Computed values

- Be3 N6 Ti4 (R3m, no. 160): linear response in r²SCAN electron-phonon interaction constant λ 0.58
- B5 C1 Mg3 (P-6m2, no. 187), spin-orbit: if heavy: linear response in r²SCAN electron-phonon interaction constant λ 0.50
- Li2 N4 Zr3 (R-3m, no. 166): linear response in PBEsol electron-phonon interaction constant λ 0.80
- La2YMg2 (R-3m), spin-orbit: if heavy: linear response in r²SCAN electron-phonon interaction constant λ 0.51
- Al5 Ge1 Pt3 (P3m1, no. 156): linear response in r²SCAN electron-phonon interaction constant λ 0.45
- Li1 O3 Sc2 (I4/mmm, no. 139), spin-orbit: if heavy: linear response in r²SCAN electron-phonon interaction constant λ 0.46
- C3 Ti1 V2 (Immm, no. 71), spin-orbit: if heavy: linear response in r²SCAN electron-phonon interaction constant λ 0.71
- As1 P2 Ru3 Ti3 (P-62m, no. 189), spin-orbit: if heavy: linear response in r²SCAN electron-phonon interaction constant λ 0.99
- ScZrMoTc3 (R3m), spin-orbit: if heavy: linear response in r²SCAN electron-phonon interaction constant λ 0.89
- Au3 Be4 Pd1 (R3, no. 146): linear response in PBEsol electron-phonon interaction constant λ 0.51
- Ti4ZnB6 (Cmmm): linear response in r²SCAN electron-phonon interaction constant λ 0.21
- Cu4Sn3Ge (P-6m2): linear response in r²SCAN electron-phonon interaction constant λ 0.45